Relaxed structures from a DFT study of Sn on Si's site at the C core of the basal 90° Shockley partial in SiC (P63mc)

They can include metastable forms and reference structures, such as a clean host or a free molecule. Learned potentials proposed many of the starting structures, and made any amorphous part.

The host after the guest has left (448 C and 448 Si atoms), relaxed in r2SCAN:
896
Lattice="19.5304 -20.1947 -1.4829 17.7455 20.1947 1.5496 0 0 12.3107" pbc="T T T"
Si 5.351 -2.244 -0.059
C 19.094 -17.971 -0.02
Si 20.891 -17.344 -0.015
C 20.976 -15.451 0.005
C 15.684 -15.428 -0.008
Si 17.457 -14.805 0.001
Si 22.768 -14.824 0.014
C 17.497 -12.913 0.019
C 22.811 -12.919 0.033
Si 15.735 -12.283 0.017
Si 21.038 -12.287 0.029
C 10.429 -10.412 0.026
C 15.739 -10.405 0.03
C 21.053 -10.393 0.042
Si 13.967 -9.789 0.028
Si 19.274 -9.765 0.039
C 8.653 -7.939 0.019
C 13.952 -7.916 0.039
Si 10.426 -7.348 0.047
Si 15.707 -7.272 0.047
C 31.814 -5.319 0.031
Si 6.952 -4.831 -0.002
Si 28.181 -4.576 0.036
C 7.041 -2.954 -0.026
C 33.734 -2.815 0.002
C 28.17 -2.602 0.001
Si 31.966 -2.152 -0.017
Si 26.383 -12.309 0.052
C 26.397 -10.393 0.055
Si 24.618 -9.746 0.052
C 19.256 -7.869 0.052
C 24.617 -7.829 0.063
C 29.974 -7.826 0.053
Si 21.027 -7.234 0.059
Si 26.401 -7.177 0.066
C 10.424 -5.495 0.076
C 15.665 -5.391 0.06
C 20.977 -5.342 0.074
C 26.386 -5.256 0.078
Si 12.159 -4.831 0.07
Si 17.411 -4.738 0.068
Si 22.745 -4.694 0.086
C 12.116 -2.948 0.101
C 17.309 -2.846 0.08
C 22.63 -2.8 0.112
Si 15.524 -2.23 0.075
Si 20.805 -2.19 0.098
Si 26.227 -2.074 0.127
C 15.324 -0.343 0.074
C 20.587 -0.306 0.112
Si 13.521 0.272 0.081
Si 18.785 0.319 0.088
Si 10.361 -2.394 0.186
Si 24.045 0.371 0.183
C 25.84 -0.219 0.293
C 9.978 -0.555 0.57
C 8.378 -0.522 1.219
C 29.617 -0.196 1.304
C 2.93 -0.315 1.441
Si 4.761 0.3 1.409
Si 31.406 0.384 1.43
Si 18.237 -17.335 1.52
C 23.648 -15.468 1.55
C 18.323 -15.444 1.538
Si 14.828 -14.78 1.534
Si 20.104 -14.814 1.546
C 7.801 -5.462 1.55
C 4.447 -2.866 1.484
C 30.998 -2.761 1.534
Si 7.938 -2.355 1.504
Si 2.718 -2.211 1.478
Si 34.667 -2.188 1.535
Si 29.208 -2.052 1.501
C 34.873 -0.294 1.499
Si 36.675 0.332 1.516
C 4.926 2.191 1.459
C 31.58 2.273 1.503
Si 6.762 2.78 1.467
Si 33.354 2.879 1.52
Si 28.161 3.022 1.525
C 6.809 4.687 1.509
C 28.174 4.87 1.542
Si 29.944 5.45 1.541
C 12.205 9.775 1.55
Si 10.429 10.438 1.545
C 15.801 12.306 1.535
C 21.106 12.289 1.544
Si 17.586 12.929 1.535
Si 22.879 12.898 1.549
Si 12.243 12.972 1.531
C 17.647 14.823 1.518
C 22.922 14.777 1.535
Si 14.1 15.482 1.51
Si 19.439 15.453 1.519
C 19.556 17.35 1.496
Si 17.81 17.994 1.489
C 14.855 -12.899 1.553
C 20.149 -12.915 1.564
C 25.483 -12.94 1.585
Si 13.089 -12.275 1.552
Si 18.381 -12.288 1.561
Si 23.708 -12.293 1.576
C 13.089 -10.41 1.566
C 18.391 -10.4 1.575
C 23.724 -10.388 1.587
Si 11.314 -9.807 1.568
Si 16.616 -9.775 1.573
Si 21.942 -9.756 1.584
Si 27.29 -9.745 1.597
C 11.309 -7.946 1.581
C 16.597 -7.887 1.585
C 21.931 -7.852 1.597
C 27.297 -7.818 1.602
Si 7.777 -7.328 1.554
Si 13.07 -7.322 1.579
Si 18.36 -7.252 1.592
Si 23.709 -7.209 1.604
Si 29.081 -7.171 1.591
C 13.052 -5.462 1.589
C 18.31 -5.365 1.606
C 23.67 -5.311 1.621
C 29.094 -5.237 1.577
Si 9.572 -4.887 1.629
Si 14.783 -4.779 1.602
Si 20.066 -4.719 1.616
Si 30.925 -4.662 1.566
Si 25.449 -4.645 1.627
C 14.715 -2.889 1.613
C 19.953 -2.827 1.634
Si 12.95 -2.302 1.622
Si 18.152 -2.21 1.623
C 12.769 -0.409 1.603
C 17.954 -0.325 1.628
Si 16.155 0.299 1.616
C 15.94 2.192 1.616
C 21.246 2.229 1.629
C 26.425 2.392 1.634
Si 12.32 2.772 1.62
Si 17.701 2.834 1.615
Si 22.983 2.878 1.635
C 12.239 4.672 1.587
C 17.611 4.723 1.597
C 22.917 4.763 1.606
Si 8.615 5.299 1.56
Si 14.019 5.328 1.586
Si 19.376 5.364 1.599
Si 24.66 5.435 1.594
C 8.629 7.227 1.554
C 13.99 7.235 1.57
C 19.337 7.258 1.581
C 24.641 7.306 1.579
C 29.951 7.319 1.561
Si 12.201 7.861 1.564
Si 17.555 7.877 1.575
Si 22.868 7.9 1.581
Si 28.178 7.924 1.564
C 17.55 9.768 1.559
C 22.859 9.774 1.569
Si 15.775 10.402 1.552
Si 21.091 10.401 1.561
Si 26.399 10.39 1.573
C 9.617 -3.04 1.724
C 25.355 -2.745 1.662
Si 23.492 -2.157 1.658
C 23.22 -0.279 1.708
Si 21.42 0.337 1.662
C 10.541 2.08 1.676
Si 11.008 0.19 1.916
Si 26.62 0.546 1.876
Si 28.828 0.548 2.807
C 5.617 -0.345 2.926
Si 7.495 0.245 2.867
C 7.041 -2.921 3.048
Si 5.343 -2.236 3.013
C 32.233 -0.265 2.982
Si 2.059 0.322 2.981
Si 34.03 0.346 3.031
C 7.659 2.139 2.999
C 2.229 2.214 3.003
C 29.003 2.394 3.043
Si 4.042 2.83 3.003
Si 30.762 2.942 3.048
Si 5.92 5.339 3.05
C 16.894 17.361 3.03
C 19.095 -17.973 3.057
Si 20.891 -17.347 3.063
C 20.977 -15.452 3.083
C 15.684 -15.428 3.07
Si 17.458 -14.806 3.078
Si 22.769 -14.825 3.092
C 17.498 -12.913 3.096
C 22.811 -12.92 3.111
Si 15.735 -12.283 3.095
Si 21.039 -12.288 3.106
Si 26.383 -12.309 3.13
C 10.429 -10.413 3.105
C 15.739 -10.405 3.109
C 21.053 -10.393 3.12
C 26.397 -10.393 3.133
Si 13.966 -9.789 3.11
Si 19.274 -9.765 3.118
Si 24.618 -9.746 3.13
C 8.653 -7.942 3.095
C 13.95 -7.913 3.125
C 19.255 -7.869 3.131
C 24.617 -7.83 3.141
C 29.973 -7.827 3.13
Si 10.426 -7.355 3.123
Si 15.708 -7.277 3.128
Si 21.026 -7.234 3.138
Si 26.401 -7.177 3.143
C 15.667 -5.399 3.141
C 31.814 -5.32 3.108
Si 12.185 -4.883 3.133
Si 6.955 -4.811 3.076
Si 17.412 -4.742 3.149
Si 28.181 -4.576 3.114
C 12.197 -3.052 3.144
C 33.734 -2.814 3.079
C 28.17 -2.602 3.079
Si 31.966 -2.152 3.06
Si 13.548 0.238 3.13
C 34.199 2.236 3.057
Si 9.508 2.723 3.131
C 9.509 4.646 3.109
C 14.925 4.696 3.13
C 20.271 4.737 3.142
C 25.541 4.835 3.134
C 30.807 4.815 3.076
Si 11.306 5.29 3.117
Si 16.701 5.345 3.132
Si 22.027 5.384 3.141
Si 27.297 5.469 3.091
C 11.305 7.215 3.103
C 16.665 7.245 3.115
C 21.994 7.271 3.122
C 27.293 7.33 3.102
Si 9.526 7.867 3.094
Si 14.878 7.862 3.11
Si 20.217 7.885 3.118
Si 25.518 7.919 3.115
C 9.535 9.789 3.084
C 14.879 9.764 3.094
C 20.209 9.77 3.102
C 25.513 9.78 3.111
Si 13.103 10.412 3.087
Si 18.438 10.402 3.095
Si 23.742 10.397 3.105
C 13.127 12.325 3.072
C 18.461 12.299 3.077
C 23.749 12.274 3.092
Si 14.921 12.941 3.07
Si 20.239 12.922 3.079
C 14.977 14.837 3.053
C 20.297 14.811 3.062
Si 22.08 15.433 3.064
Si 16.779 15.463 3.052
C 10.433 -5.507 3.151
C 20.976 -5.342 3.155
C 26.386 -5.256 3.156
Si 22.744 -4.694 3.165
C 17.313 -2.851 3.162
C 22.628 -2.8 3.192
Si 15.529 -2.246 3.158
Si 20.803 -2.19 3.18
Si 26.227 -2.074 3.205
C 15.337 -0.357 3.158
C 20.582 -0.307 3.198
Si 18.777 0.317 3.178
C 13.239 2.131 3.163
C 18.602 2.21 3.16
C 23.863 2.261 3.181
Si 15.011 2.804 3.155
Si 20.354 2.85 3.164
Si 25.566 2.973 3.171
Si 10.515 -2.391 3.273
Si 24.046 0.371 3.262
C 25.84 -0.219 3.371
C 11.023 -0.561 3.74
C 29.618 -0.196 4.382
C 12.538 -0.526 4.493
C 8.121 -0.406 4.458
C 2.906 -0.316 4.514
Si 4.722 0.299 4.486
Si 31.408 0.384 4.507
C 4.915 2.188 4.54
C 17.997 19.89 4.536
Si 18.238 -17.336 4.598
C 23.646 -15.468 4.63
C 18.323 -15.445 4.615
Si 14.829 -14.78 4.611
Si 20.105 -14.815 4.624
C 14.854 -12.898 4.63
C 20.149 -12.916 4.641
Si 13.089 -12.275 4.631
Si 18.381 -12.288 4.639
C 13.088 -10.41 4.646
Si 11.314 -9.806 4.647
Si 7.777 -7.329 4.627
C 7.797 -5.467 4.618
Si 30.925 -4.662 4.644
C 4.438 -2.866 4.557
C 30.999 -2.761 4.612
Si 7.912 -2.303 4.581
Si 2.709 -2.212 4.553
Si 34.668 -2.188 4.613
Si 29.209 -2.052 4.579
C 34.874 -0.294 4.576
Si 36.675 0.331 4.593
C 31.581 2.272 4.58
Si 6.749 2.783 4.556
Si 33.355 2.879 4.597
Si 28.161 3.022 4.603
C 6.804 4.687 4.592
C 28.174 4.87 4.619
Si 8.61 5.297 4.641
Si 29.944 5.45 4.619
C 8.628 7.225 4.634
C 13.978 7.218 4.648
C 29.951 7.319 4.639
Si 12.196 7.857 4.641
Si 28.178 7.924 4.642
C 12.204 9.772 4.627
C 17.549 9.766 4.636
C 22.859 9.775 4.645
Si 10.428 10.436 4.622
Si 15.775 10.401 4.629
Si 21.092 10.403 4.638
Si 26.398 10.388 4.649
C 15.801 12.305 4.611
C 21.108 12.292 4.621
Si 17.586 12.93 4.612
Si 22.882 12.904 4.626
Si 12.243 12.972 4.608
C 17.647 14.823 4.595
C 22.926 14.786 4.61
Si 14.1 15.482 4.587
Si 19.438 15.453 4.594
C 19.554 17.35 4.569
Si 17.809 17.994 4.564
C 25.483 -12.939 4.665
Si 23.708 -12.292 4.655
C 18.39 -10.4 4.653
C 23.724 -10.388 4.665
Si 16.616 -9.774 4.653
Si 21.942 -9.756 4.662
Si 27.29 -9.746 4.675
C 11.307 -7.945 4.661
C 16.596 -7.886 4.668
C 21.931 -7.852 4.675
C 27.297 -7.818 4.679
Si 13.065 -7.316 4.672
Si 18.358 -7.251 4.673
Si 23.709 -7.21 4.682
Si 29.081 -7.172 4.668
C 13.042 -5.45 4.693
C 18.306 -5.364 4.689
C 23.67 -5.311 4.699
C 29.094 -5.237 4.655
Si 9.558 -4.874 4.678
Si 14.781 -4.789 4.685
Si 20.063 -4.718 4.697
Si 25.449 -4.645 4.705
C 9.588 -3.017 4.729
C 14.71 -2.908 4.696
C 19.946 -2.826 4.716
C 25.355 -2.745 4.741
Si 12.942 -2.355 4.675
Si 18.14 -2.21 4.709
Si 23.492 -2.156 4.736
C 17.926 -0.325 4.72
Si 16.11 0.292 4.71
Si 21.42 0.337 4.742
C 10.332 2.083 4.729
C 15.93 2.185 4.694
C 21.246 2.229 4.708
C 26.426 2.392 4.712
Si 12.219 2.689 4.682
Si 17.693 2.829 4.694
Si 22.984 2.878 4.713
C 12.195 4.624 4.659
C 17.606 4.718 4.674
C 22.917 4.763 4.683
Si 13.992 5.3 4.662
Si 19.372 5.362 4.676
Si 24.66 5.435 4.672
C 19.335 7.256 4.658
C 24.641 7.306 4.657
Si 17.553 7.873 4.652
Si 22.868 7.901 4.658
C 23.22 -0.278 4.787
Si 9.848 0.215 4.9
Si 26.622 0.547 4.953
Si 28.829 0.548 5.884
C 5.492 -0.352 6.046
Si 7.273 0.236 5.988
C 19.094 -17.973 6.137
Si 20.89 -17.347 6.145
C 15.684 -15.428 6.147
Si 6.942 -4.831 6.142
C 7.015 -2.957 6.104
Si 5.316 -2.252 6.098
Si 31.967 -2.152 6.138
C 32.234 -0.265 6.06
Si 2.055 0.32 6.067
Si 34.031 0.346 6.109
C 7.603 2.126 6.118
C 2.227 2.212 6.084
C 34.199 2.236 6.135
C 29.003 2.395 6.12
Si 4.037 2.83 6.089
Si 30.762 2.942 6.126
Si 5.918 5.341 6.133
C 13.127 12.324 6.149
Si 14.92 12.94 6.147
C 14.977 14.837 6.13
C 20.294 14.811 6.138
Si 22.075 15.432 6.14
Si 16.78 15.463 6.129
C 16.894 17.361 6.107
C 20.976 -15.452 6.162
Si 17.458 -14.806 6.156
Si 22.768 -14.825 6.172
C 17.497 -12.913 6.174
C 22.811 -12.92 6.189
Si 15.735 -12.282 6.173
Si 21.039 -12.288 6.184
Si 26.382 -12.308 6.211
C 10.428 -10.412 6.182
C 15.738 -10.404 6.188
C 21.052 -10.393 6.198
C 26.397 -10.393 6.212
Si 13.965 -9.787 6.19
Si 19.274 -9.765 6.196
Si 24.618 -9.746 6.208
C 8.652 -7.939 6.171
C 13.949 -7.913 6.208
C 19.256 -7.869 6.21
C 24.617 -7.83 6.218
C 29.974 -7.827 6.208
Si 10.423 -7.341 6.194
Si 15.705 -7.273 6.211
Si 21.027 -7.233 6.216
Si 26.401 -7.177 6.221
C 10.415 -5.485 6.216
C 15.659 -5.393 6.229
C 20.975 -5.342 6.233
C 26.387 -5.256 6.233
C 31.814 -5.32 6.186
Si 12.146 -4.816 6.223
Si 17.402 -4.737 6.23
Si 22.743 -4.694 6.243
Si 28.182 -4.576 6.191
C 12.092 -2.918 6.238
C 17.285 -2.843 6.244
C 33.735 -2.814 6.157
C 28.171 -2.602 6.156
Si 15.484 -2.237 6.239
C 15.172 -0.358 6.211
Si 13.268 0.228 6.187
C 13.182 2.125 6.214
C 18.6 2.21 6.235
Si 9.468 2.726 6.247
Si 14.98 2.785 6.215
Si 20.352 2.85 6.24
Si 25.566 2.973 6.248
C 9.495 4.645 6.209
C 14.911 4.683 6.204
C 20.27 4.736 6.218
C 25.542 4.835 6.212
C 30.808 4.815 6.153
Si 11.3 5.282 6.197
Si 16.692 5.337 6.206
Si 22.026 5.384 6.218
Si 27.297 5.469 6.169
C 11.302 7.21 6.18
C 16.661 7.239 6.191
C 21.993 7.271 6.199
C 27.293 7.33 6.179
Si 9.524 7.865 6.174
Si 14.875 7.859 6.183
Si 20.216 7.884 6.194
Si 25.518 7.919 6.192
C 9.535 9.788 6.162
C 14.879 9.762 6.168
C 20.208 9.769 6.178
C 25.513 9.781 6.189
Si 13.103 10.411 6.163
Si 18.438 10.402 6.171
Si 23.741 10.397 6.182
C 18.461 12.298 6.154
C 23.748 12.274 6.169
Si 20.238 12.922 6.156
C 22.627 -2.8 6.27
Si 10.316 -2.363 6.318
Si 20.8 -2.189 6.258
Si 26.228 -2.074 6.282
C 20.577 -0.305 6.275
Si 18.769 0.318 6.254
Si 24.049 0.371 6.339
C 23.864 2.262 6.259
C 25.842 -0.219 6.449
C 9.738 -0.543 6.663
C 8.215 -0.552 7.354
C 29.619 -0.196 7.459
C 4.431 -2.876 7.644
Si 7.872 -2.387 7.648
Si 2.704 -2.214 7.639
C 2.888 -0.318 7.615
Si 4.69 0.3 7.598
Si 31.408 0.384 7.585
C 4.902 2.192 7.634
C 19.553 17.35 7.649
Si 17.807 17.993 7.643
C 17.994 19.889 7.617
Si 18.237 -17.336 7.676
C 23.644 -15.465 7.712
C 18.322 -15.444 7.693
Si 14.828 -14.78 7.689
Si 20.103 -14.813 7.702
C 14.853 -12.898 7.708
C 20.148 -12.915 7.719
C 25.482 -12.938 7.746
Si 13.088 -12.274 7.708
Si 18.381 -12.287 7.716
Si 23.707 -12.291 7.734
C 13.086 -10.408 7.723
C 18.39 -10.399 7.731
C 23.724 -10.387 7.743
Si 11.313 -9.801 7.722
Si 16.616 -9.773 7.73
Si 21.942 -9.755 7.74
C 11.303 -7.936 7.734
C 16.596 -7.885 7.746
Si 7.771 -7.337 7.705
Si 13.058 -7.299 7.742
Si 18.358 -7.249 7.75
Si 29.081 -7.171 7.746
C 7.785 -5.478 7.695
C 29.094 -5.237 7.732
Si 30.926 -4.662 7.722
C 30.999 -2.761 7.689
Si 34.668 -2.188 7.692
Si 29.209 -2.052 7.656
C 34.874 -0.295 7.655
Si 36.675 0.33 7.675
C 31.581 2.272 7.658
Si 6.735 2.79 7.653
Si 33.355 2.879 7.675
Si 28.162 3.022 7.68
C 6.799 4.693 7.68
C 12.223 4.66 7.74
C 17.603 4.717 7.749
C 28.174 4.87 7.697
Si 8.607 5.301 7.733
Si 14.007 5.318 7.74
Si 24.66 5.435 7.749
Si 29.944 5.45 7.697
C 8.627 7.228 7.717
C 13.985 7.228 7.726
C 19.334 7.255 7.734
C 24.641 7.306 7.734
C 29.951 7.319 7.716
Si 12.198 7.856 7.718
Si 17.552 7.873 7.727
Si 22.867 7.9 7.734
Si 28.178 7.924 7.72
C 12.204 9.772 7.704
C 17.549 9.766 7.711
C 22.858 9.773 7.722
Si 10.429 10.437 7.7
Si 15.774 10.401 7.704
Si 21.09 10.401 7.715
Si 26.399 10.39 7.726
C 15.801 12.305 7.688
C 21.104 12.288 7.698
Si 17.586 12.929 7.689
Si 22.877 12.897 7.703
Si 12.243 12.972 7.685
C 17.646 14.822 7.672
C 22.915 14.775 7.686
Si 14.1 15.482 7.665
Si 19.437 15.452 7.673
Si 27.291 -9.745 7.753
C 21.932 -7.852 7.753
C 27.297 -7.818 7.757
Si 23.71 -7.209 7.759
C 13.024 -5.424 7.76
C 18.305 -5.361 7.765
C 23.671 -5.311 7.776
Si 9.55 -4.898 7.765
Si 14.76 -4.761 7.764
Si 20.061 -4.717 7.773
Si 25.45 -4.645 7.782
C 9.56 -3.064 7.833
C 14.654 -2.868 7.78
C 19.939 -2.823 7.791
C 25.356 -2.745 7.817
Si 12.864 -2.267 7.797
Si 18.129 -2.206 7.781
Si 23.493 -2.156 7.813
C 12.519 -0.39 7.831
C 17.894 -0.322 7.777
Si 16.056 0.294 7.762
Si 21.422 0.339 7.815
C 10.474 2.101 7.807
C 15.913 2.187 7.757
C 21.247 2.23 7.783
C 26.426 2.392 7.789
Si 12.274 2.754 7.768
Si 17.684 2.826 7.763
Si 22.984 2.879 7.79
C 22.917 4.764 7.76
Si 19.37 5.361 7.751
C 23.222 -0.278 7.863
Si 10.653 0.205 8.039
Si 26.622 0.547 8.031
Si 7.465 0.213 8.983
Si 28.829 0.548 8.961
C 5.597 -0.354 9.088
C 32.233 -0.265 9.138
C 19.092 -17.972 9.216
Si 20.887 -17.344 9.223
C 20.974 -15.45 9.24
C 15.684 -15.428 9.225
Si 17.457 -14.805 9.234
Si 22.765 -14.822 9.25
Si 15.733 -12.281 9.25
C 8.651 -7.941 9.249
Si 6.94 -4.845 9.228
C 7.011 -2.975 9.199
C 33.735 -2.815 9.235
C 28.171 -2.602 9.234
Si 5.33 -2.25 9.173
Si 31.967 -2.152 9.216
Si 2.05 0.322 9.156
Si 34.03 0.346 9.188
C 7.664 2.114 9.169
C 2.223 2.214 9.168
C 34.198 2.236 9.213
C 29.003 2.395 9.198
Si 4.034 2.833 9.174
Si 30.762 2.942 9.204
C 30.807 4.815 9.231
Si 5.917 5.343 9.216
Si 27.297 5.469 9.247
C 9.536 9.79 9.241
C 14.88 9.767 9.246
Si 13.104 10.412 9.241
Si 18.437 10.401 9.248
C 13.127 12.325 9.226
C 18.459 12.297 9.231
C 23.744 12.268 9.246
Si 14.921 12.94 9.224
Si 20.236 12.919 9.234
C 14.977 14.837 9.208
C 20.291 14.808 9.217
Si 22.072 15.424 9.221
Si 16.78 15.462 9.208
C 16.895 17.361 9.187
C 17.496 -12.912 9.251
C 22.809 -12.918 9.267
Si 21.038 -12.287 9.262
Si 26.385 -12.31 9.288
C 10.429 -10.41 9.259
C 15.736 -10.403 9.264
C 21.052 -10.392 9.275
C 26.399 -10.393 9.289
Si 13.964 -9.783 9.264
Si 19.274 -9.764 9.273
Si 24.619 -9.746 9.285
C 13.946 -7.905 9.277
C 19.257 -7.869 9.286
C 24.618 -7.83 9.296
C 29.974 -7.825 9.286
Si 10.423 -7.347 9.276
Si 15.703 -7.267 9.283
Si 21.027 -7.233 9.293
Si 26.401 -7.177 9.299
C 10.417 -5.497 9.302
C 15.654 -5.383 9.298
C 20.976 -5.342 9.308
C 26.387 -5.256 9.311
C 31.814 -5.319 9.264
Si 12.147 -4.819 9.306
Si 17.401 -4.734 9.304
Si 22.744 -4.693 9.319
Si 28.182 -4.576 9.269
C 12.09 -2.934 9.339
C 17.286 -2.841 9.318
C 22.628 -2.799 9.345
Si 15.488 -2.228 9.317
Si 20.801 -2.188 9.33
C 15.242 -0.344 9.323
C 20.576 -0.305 9.342
Si 13.41 0.271 9.343
Si 18.766 0.319 9.315
C 13.23 2.163 9.309
C 18.598 2.211 9.305
C 23.864 2.262 9.336
Si 9.527 2.698 9.314
Si 15.008 2.809 9.3
Si 20.351 2.85 9.314
Si 25.566 2.974 9.326
C 9.516 4.631 9.282
C 14.927 4.702 9.283
C 20.27 4.737 9.294
C 25.541 4.835 9.289
Si 11.312 5.291 9.277
Si 16.702 5.347 9.285
Si 22.026 5.384 9.294
C 11.306 7.216 9.259
C 16.667 7.246 9.269
C 21.994 7.271 9.276
C 27.292 7.33 9.257
Si 9.526 7.867 9.253
Si 14.88 7.866 9.262
Si 20.217 7.884 9.271
Si 25.518 7.919 9.269
C 20.207 9.768 9.255
C 25.512 9.781 9.266
Si 23.739 10.394 9.259
Si 10.327 -2.395 9.406
Si 26.228 -2.074 9.36
Si 24.048 0.371 9.416
C 25.842 -0.219 9.526
C 9.896 -0.561 9.725
C 8.313 -0.544 10.411
C 29.617 -0.196 10.537
C 4.444 -2.87 10.724
Si 7.902 -2.379 10.721
Si 2.716 -2.212 10.716
Si 29.208 -2.052 10.734
C 2.927 -0.316 10.682
C 34.871 -0.294 10.735
Si 4.758 0.296 10.653
Si 31.407 0.384 10.662
C 4.928 2.188 10.701
C 31.58 2.272 10.735
Si 6.769 2.772 10.714
Si 14.1 15.482 10.743
C 19.553 17.348 10.733
Si 17.807 17.993 10.725
C 17.991 19.889 10.703
Si 18.235 -17.335 10.754
C 23.647 -15.466 10.784
C 18.321 -15.443 10.771
Si 14.828 -14.78 10.766
Si 20.103 -14.812 10.779
C 14.854 -12.898 10.785
C 20.148 -12.914 10.797
C 25.482 -12.939 10.819
Si 13.088 -12.274 10.785
Si 18.38 -12.287 10.794
Si 23.708 -12.292 10.81
C 13.087 -10.409 10.799
C 18.39 -10.399 10.808
C 23.724 -10.387 10.82
Si 11.313 -9.803 10.801
Si 16.616 -9.772 10.806
Si 21.942 -9.755 10.817
Si 27.291 -9.744 10.83
C 11.305 -7.939 10.814
C 16.596 -7.884 10.818
C 21.932 -7.852 10.83
C 27.297 -7.817 10.835
Si 7.772 -7.338 10.786
Si 13.062 -7.304 10.819
Si 18.359 -7.249 10.825
Si 23.71 -7.209 10.837
Si 29.081 -7.171 10.824
C 7.79 -5.481 10.779
C 13.032 -5.431 10.836
C 18.308 -5.362 10.838
C 29.094 -5.236 10.81
Si 14.766 -4.762 10.841
Si 20.064 -4.718 10.848
Si 30.925 -4.662 10.799
C 30.998 -2.761 10.767
Si 34.667 -2.188 10.77
Si 16.132 0.303 10.843
Si 36.672 0.331 10.755
C 15.939 2.197 10.839
Si 17.7 2.835 10.843
Si 33.354 2.879 10.753
Si 28.161 3.021 10.758
C 6.811 4.682 10.751
C 12.234 4.67 10.821
C 17.612 4.724 10.828
C 22.917 4.764 10.838
C 28.174 4.87 10.775
Si 8.62 5.289 10.805
Si 14.017 5.327 10.819
Si 19.376 5.365 10.83
Si 24.66 5.435 10.827
Si 29.944 5.45 10.774
C 8.631 7.222 10.792
C 13.989 7.235 10.804
C 19.338 7.258 10.813
C 24.641 7.306 10.812
C 29.95 7.319 10.794
Si 12.201 7.861 10.797
Si 17.556 7.877 10.806
Si 22.867 7.899 10.813
Si 28.178 7.925 10.797
C 12.205 9.775 10.782
C 17.55 9.769 10.79
C 22.857 9.772 10.8
Si 10.429 10.439 10.778
Si 15.775 10.403 10.783
Si 21.089 10.399 10.793
Si 26.398 10.389 10.804
C 15.801 12.306 10.767
C 21.102 12.286 10.777
Si 17.586 12.929 10.767
Si 22.875 12.892 10.781
Si 12.243 12.972 10.763
C 17.646 14.822 10.751
C 22.913 14.768 10.767
Si 19.437 15.451 10.753
C 23.671 -5.311 10.853
Si 9.554 -4.903 10.85
Si 25.449 -4.645 10.859
C 9.575 -3.071 10.928
C 14.671 -2.87 10.858
C 19.949 -2.825 10.865
C 25.355 -2.745 10.895
Si 12.889 -2.267 10.878
Si 18.144 -2.207 10.853
Si 23.492 -2.156 10.889
C 12.603 -0.382 10.925
C 17.939 -0.322 10.854
C 23.22 -0.278 10.938
Si 21.42 0.338 10.889
C 10.512 2.089 10.892
C 21.245 2.23 10.859
C 26.425 2.392 10.867
Si 12.306 2.767 10.854
Si 22.983 2.879 10.867
Si 26.621 0.547 11.109
Si 10.735 0.196 11.152
Si 28.828 0.548 12.04
Si 7.524 0.216 12.074
C 5.64 -0.352 12.165
C 32.232 -0.265 12.216
Si 2.066 0.322 12.222
C 7.687 2.113 12.244
C 2.23 2.215 12.239
Si 4.043 2.831 12.24
Si 34.028 0.346 12.266
C 34.197 2.237 12.291
C 29.003 2.394 12.276
Si 30.762 2.942 12.281
C 30.807 4.815 12.309
Si 5.92 5.34 12.285
Si 27.296 5.469 12.324
C 11.307 7.219 12.337
C 16.67 7.25 12.347
C 27.293 7.33 12.334
Si 9.528 7.869 12.328
Si 14.883 7.869 12.34
Si 25.518 7.919 12.348
C 9.536 9.791 12.317
C 14.881 9.769 12.325
C 20.208 9.769 12.335
C 25.513 9.781 12.345
Si 13.104 10.413 12.319
Si 18.438 10.402 12.327
Si 23.739 10.393 12.338
C 13.127 12.326 12.305
C 18.46 12.298 12.31
C 23.745 12.268 12.325
Si 14.921 12.941 12.303
Si 20.238 12.92 12.312
C 14.977 14.837 12.286
C 20.295 14.809 12.296
Si 22.077 15.428 12.3
Si 16.78 15.462 12.286
C 16.893 17.36 12.266
C 13.26 2.166 12.39
C 18.604 2.212 12.388
C 23.862 2.262 12.413
Si 9.556 2.687 12.395
Si 15.028 2.817 12.381
Si 20.354 2.851 12.395
Si 25.565 2.973 12.403
C 9.526 4.626 12.36
C 14.937 4.708 12.362
C 20.272 4.738 12.374
C 25.541 4.835 12.367
Si 11.318 5.295 12.355
Si 16.709 5.352 12.363
Si 22.027 5.384 12.373
C 21.994 7.271 12.355
Si 20.218 7.885 12.35
C 18.001 19.89 13.774
